First-principles data

Task: estimate the HSE result for Mn3Ni2 (Immm) (remark: doubtful; without LO-TO splitting).
Answer: highest zone-center phonon frequency 240 cm⁻¹